{"compound": "amorphous SiO2 with 4.1 OH/nm²", "system": "reaction OH* + CF3COOH → O2CCF3* + H2O (surface group's replacement), A = 1.45 nm² per surface cell", "method": "transition-state theory on ωB97M-V//r2SCAN+rVV10 with a CCSD(T) cluster correction", "remark": "not checked against measurements; one patch of a glass that a learned potential made", "log10 of the number of barrier crossings per second per free site from the gas at 1 Torr, 200 °C": -4.1, "log10 of the number of barrier crossings per second per free site from the gas at 1 Torr, 300 °C": -3.5, "log10 of the number of barrier crossings per second per free site from the gas at 1 Torr, 400 °C": -3.1, "log10(k/s⁻¹) from the adsorbed state at 100 °C": -5.2, "log10(k/s⁻¹) from the adsorbed state at 200 °C": -1.7, "log10(k/s⁻¹) from the adsorbed state at 300 °C": 0.5}
{"compound": "Si(001)-(2×1):Cl", "system": "reaction H2(g) + Cl* → H* + HCl(g) (exchange with a surface group; the two bonds swap partners) at a surface Si atom, A = 2.36 nm² per surface cell", "method": "transition-state theory on HSE06-D3(BJ)//r2SCAN+rVV10", "remark": "not checked against measurements", "log10 of the number of barrier crossings per second per free site from the gas at 1 Torr, 400 °C": -10.5, "log10 of the number of barrier crossings per second per free site from the gas at 1 Torr, 600 °C": -7.1, "log10 of the number of barrier crossings per second per free site from the gas at 1 Torr, 800 °C": -5.0, "log10 of the number of barrier crossings per second per free site from the gas at 1 Torr, 1000 °C": -3.5}
{"compound": "clean Si0.5Ge0.5(001)-(2×1) strained to Si (−2.0%)", "system": "reaction AsH3(g) → AsH2* + H* (dissociative adsorption) at the two atoms of one dimer (bare Si and bare Si), A = 2.36 nm² per surface cell", "method": "transition-state theory on r2SCAN+rVV10", "remark": "this method missed its lab check on barriers; one random arrangement of the alloy", "log10 of the number of barrier crossings per second per free site from the gas at 1 Torr, 400 °C": 4.6, "log10 of the number of barrier crossings per second per free site from the gas at 1 Torr, 600 °C": 4.1, "log10 of the number of barrier crossings per second per free site from the gas at 1 Torr, 800 °C": 3.9, "log10 of the number of barrier crossings per second per free site from the gas at 1 Torr, 1000 °C": 3.7, "log10(k/s⁻¹) from the adsorbed state at 400 °C": 7.4, "log10(k/s⁻¹) from the adsorbed state at 600 °C": 8.6}
{"compound": "amorphous Si3N4 substrate covered with NH2 at 4.3 per nm² and NH at 4.3 per nm²", "system": "etch step (*N)2(*NH)Si(NH2) + H2O(g) → (*N)(*NH)Si(NH2)(OH) + *NH (H2O breaking the Si-N back bond (to *N)), reacting Si initially has N nearest neighbors at 1.71, 1.71, 1.81 and 1.85 Å and loses its bond to the one at 1.85 Å, 1.16 nm² cell", "method": "transition-state theory on HSE06-D3(BJ)//r2SCAN+rVV10", "remark": "r2SCAN+rVV10 missed its lab check on barriers; a higher saddle may lie on the way; its edge-sharing tetrahedra may be unusually reactive; one patch of a glass that a learned potential made; one site of one small amorphous model; the surface is metastable, as it has a lower form", "decadic logarithm of the barrier-crossing frequency per vacant site in s⁻¹ from the gas at 1 Torr and 25 °C": -15.0, "decadic logarithm of the barrier-crossing frequency per vacant site in s⁻¹ from the gas at 1 Torr and 250 °C": -8.0, "decadic logarithm of the barrier-crossing frequency per vacant site in s⁻¹ from the gas at 1 Torr and 600 °C": -4.3, "log10(k/s⁻¹) for barrier crossing from the adsorbed state at 25 °C": -14.7, "log10(k/s⁻¹) for barrier crossing from the adsorbed state at 250 °C": -3.3, "log10(k/s⁻¹) for barrier crossing from the adsorbed state at 600 °C": 2.6}
{"compound": "clean GaAs(111)B(2×2) slab", "system": "reaction In(CH3)3(g) → In(CH3)2* + CH3* (dissociative adsorption) at two atoms of one trimer (bare As and bare As), A = 1.66 nm² per surface cell", "method": "transition-state theory on r2SCAN+rVV10", "remark": "this method missed its lab check on barriers", "log10 of the number of barrier crossings per second per free site from the gas at 1 Torr, 400 °C": -4.7, "log10 of the number of barrier crossings per second per free site from the gas at 1 Torr, 550 °C": -3.7, "log10 of the number of barrier crossings per second per free site from the gas at 1 Torr, 700 °C": -3.0, "log10(k/s⁻¹) from the adsorbed state at 400 °C": 3.3, "log10(k/s⁻¹) from the adsorbed state at 550 °C": 5.0, "log10(k/s⁻¹) from the adsorbed state at 700 °C": 6.1}
{"compound": "clean Ge(111)-2x2, adatom model", "system": "reaction BH3(g) → BH2* + H* (dissociative adsorption; BH2 goes to the Ge rest atom and H to the Ge adatom) at an adatom and the nearest rest atom (bare Ge and bare Ge), A = 1.66 nm² per surface cell", "method": "transition-state theory on RPBE//r2SCAN+rVV10", "remark": "r2SCAN+rVV10 missed its lab check on barriers; other bonds change too", "log10 of the number of barrier crossings per second per free site from the gas at 1 Torr, 300 °C": -0.3, "log10 of the number of barrier crossings per second per free site from the gas at 1 Torr, 400 °C": 0.1, "log10 of the number of barrier crossings per second per free site from the gas at 1 Torr, 500 °C": 0.4, "log10(k/s⁻¹) from the adsorbed state at 300 °C": 2.4, "log10(k/s⁻¹) from the adsorbed state at 400 °C": 3.9, "log10(k/s⁻¹) from the adsorbed state at 500 °C": 4.9}